MnAl [Pm-3m] (+1% biaxial strain in the (110) plane, other dimensions held) was studied in HSE, where its computed band gap equals 0.00 eV. Within HSE12s, rhombohedral Mn₄Pt₃ [R3] (remark: not the ground state) is found to have a computed band gap of 0.00 eV. tetragonal Cu₂MnPt [P4/mmm] (at 5 GPa) was studied in PBEsol+DMFT, where its computed band gap equals 0.00 eV. Within DFT-LDA, orthorhombic MoNbTaW [Imm2] is found to have a computed band gap of 0.00 eV.